Calculated properties

monoclinic Ta₂Mo₂S₅Se₃ (Pm, No. 6), -1% (001) biaxial strain by PBE+D3(BJ) => longest distance from Mo to its first shell of neighbours 2.547 Å
trigonal GeSi₂ (P3m1, No. 156), under uniaxial strain of -3% in the [0001] direction by r2SCANh => calculated smallest direct gap 1.498 eV
cubic ordered Al₀.₂₅Ga₀.₇₅P (P4̄3m, No. 215), -3% (001) biaxial strain by GGA-PBEsol => density 3.830 g/cm³, mean distance to the nearest neighbour 2.332 Å, shortest distance from P to its first shell of neighbours 2.331 Å, longest distance from P to its first shell of neighbours 2.336 Å, strain normal to the (001) plane 2.725 %
inverse perovskite Ba₃PbO (Pm3̄m, No. 221), under biaxial strain of -2.4% in the (001) plane, other dimensions fixed by PBE+D3(BJ) => energy relative to the unstrained cell 12.34 meV/atom, mean in-plane stress, positive in tension -2.603 GPa